{"formula": "In2AlSb3", "sg": "C222", "xc": "PBEsol", "energy relative to the I-4m2 ordering [meV per atom]": -2.309}